Calculations on 1T-Lu2CCl2 with rVV10 yield a formation energy from the elements of -1.69 eV per atom. Calculations on Ag2AuAl (P4/mmm, tetragonal) with r²SCAN yield a formation energy from the elements of -0.06 eV per atom. Calculations on BaTiAs2 (P63/mmc, hexagonal) with vdW-DF2 yield a formation energy from the elements of -0.89 eV per atom. With vdW-DF, we obtain for IrAlO4 (Pmmn, orthorhombic) (remark: doubtful: it includes the strain energy of another functional's geometry) a formation energy from the elements of -1.86 eV per atom. With PET-MAD-S 1.6 (machine-learned potential), we obtain for Na2GeSSe2 (Cmc21, orthorhombic) a formation energy from the elements of -0.92 eV per atom. Calculations on EuPdGe3 (I4mm) with MACE-MPA-0 (machine-learned potential) yield a formation energy from the elements of -0.59 eV per atom. With r²SCAN, we obtain for B4P3As (R3m, rhombohedral) a formation energy from the elements of -0.38 eV per atom. Calculations on Bi3SbSe3 (P21/m, monoclinic) with WC (remark: doubtful: it includes the strain energy of another functional's geometry) yield a formation energy from the elements of -0.20 eV per atom.